amorphous O₆₆.₆₇Hf₁₆.₆₇Si₁₆.₆₇, Cr atom occupying a Hf site, mean over sites by HSE06 hybrid DFT (remark: this method missed its lab check; a learned potential made the glass) => vertical CTL (0 → -1) vs. VBM 3.98 eV, vertical charge transition level below the CBM, charge 0 to -1 1.96 eV, vertical CTL (-1 → 0) vs. VBM 0.96 eV, vertical charge transition level below the CBM, charge -1 to 0 4.98 eV, vertical CTL (-2 → -1) vs. VBM 2.72 eV, vertical charge transition level below the CBM, charge -2 to -1 3.22 eV
amorphous N₅₇.₁₄Si₄₂.₈₆, Co atom occupying a Si site, mean over sites by HSE06 hybrid DFT (remark: this method missed its lab check in oxides; a learned potential made the glass; only 1 of 6 sites gave a value) => vertical CTL (-1 → 0) vs. VBM 0.13 eV, vertical charge transition level below the CBM, charge -1 to 0 4.06 eV
amorphous O₆₃.₆₄La₁₈.₁₈Si₁₈.₁₈, interstitial Pt atom, mean over sites by HSE06 hybrid DFT (remark: this method missed its lab check; a learned potential made the glass; only 2 of 6 sites gave a value) => vertical CTL (+4 → +3) vs. VBM 3.80 eV, vertical charge transition level below the CBM, charge +4 to +3 2.03 eV
amorphous O₆₆.₆₇Ti₃₃.₃₃, interstitial C atom, mean over sites by HSE06 hybrid DFT (remark: this method missed its lab check; a learned potential made the glass) => vertical CTL (+2 → +3) vs. VBM 0.02 eV, vertical charge transition level below the CBM, charge +2 to +3 4.24 eV
amorphous O₆₂.₅Al₂₅Hf₁₂.₅, Cu atom occupying an Al site, mean over sites by HSE06 hybrid DFT (remark: this method missed its lab check; a learned potential made the glass) => vertical CTL (0 → -1) vs. VBM 2.63 eV, vertical charge transition level below the CBM, charge 0 to -1 3.10 eV, vertical CTL (-1 → 0) vs. VBM 0.26 eV, vertical charge transition level below the CBM, charge -1 to 0 5.51 eV, vertical CTL (-1 → -2) vs. VBM 5.32 eV, vertical charge transition level below the CBM, charge -1 to -2 0.41 eV